Computed values

Compound  System  Functional  Remark  log10 of the forward rate constant from the adsorbed state (s⁻¹) at 250 °C
methylated amorphous SiO2 (a model of SiOCH), with 2.8 Si-CH3 and 1.4 OH per nm²  reaction O-[C6H15Si]* + Ru(EtCp)2 → O-Ru(EtCp)* + [C6H15Si]EtCp (Ru(EtCp)2 = bis(ethylcyclopentadienyl)ruthenium) at a full inhibitor layer of (tert-butyl)(dimethylamino)dimethylsilane (bound by SiMe2(tBu)(NMe2) + H* → SiC6H15* + C2H7N; 0.7 per nm²), 1.45 nm² cell, gas at 10 Pa  transition-state theory on optB88-vdW//r2SCAN+rVV10  not checked against measurements; a structure isn't fully relaxed; from a constrained structure, not a true saddle; one patch of a glass that a learned potential made; the slab may have a lower form; with estimated vibrations  -19.7